DFT results

r²SCAN predicts that Ca4In5Ga2 (P2/m) has an interband ε2 (3 eV) of 8.8 and an interband ε2 (5 eV) of 4.0.